{"compound": "AlLaSi₂", "space_group": "No. 164", "method": "PET-MAD-S 1.6 (machine-learned potential)", "formation energy from the elements [eV/atom]": -0.56}
{"compound": "Pb₂SrO₂Br₂", "space_group": "No. 12", "method": "r²SCAN+rVV10", "CBM effective mass [m_e]": 0.50}
{"compound": "LiMg3Ge8", "space_group": "R-3m", "method": "HISS", "cell volume per atom [Å3/atom]": 20.3}
{"compound": "tungsten digermanide", "space_group": "No. 139", "system": "(001) in-plane biaxial strain of +1%", "method": "r²SCAN+rVV10", "density of electronic states g(E) within roughly 0.2 eV on either side of the Fermi level [states/eV per atom]": 0.182, "average Fermi velocity [10⁵ m/s]": 4.552, "strain energy per atom [meV/atom]": 4.003, "average in-plane normal stress (+ tensile, − compressive) [GPa]": 4.279}
{"compound": "Tl₂HSBr", "space_group": "No. 11", "method": "PBEsol", "low-frequency dielectric constant": 31.2}
{"compound": "InAu₃Sb₂", "space_group": "No. 139", "method": "MN12-SX", "calculated band gap [eV]": 0.00}
{"compound": "Ba₂CsF₅", "space_group": "No. 139", "method": "r2SCAN", "cell volume per atom [Å3/atom]": 22.1}
{"compound": "GaAlBaB₂O₇", "space_group": "No. 146", "system": "[112̄0] axis strained uniaxially by +2.4%", "method": "HSE06+BSE", "E_B of the lowest-lying direct exciton [eV]": 1.308, "lowest optically allowed excitonic transition energy [eV]": 4.779, "n(589 nm) with excitonic effects": 1.674}